Calculated properties

Formula, Space group, lab value, Method, Enthalpy of formation [eV per atom]
silver antimony sulfide, "P2_1/m, No. 11", "AgSbS2 (phase not stated): formation enthalpy -103 kJ/mol (298 K, EMF)", r2SCAN+rVV10, -0.2
LaY2In2, P-1, -, r2SCAN, -0.5
K5NbO4Cl2, "Amm2, No. 38", -, r2SCAN, -2.3
SrRh2As2, "P4/nmm, No. 129", -, r2SCAN, -0.8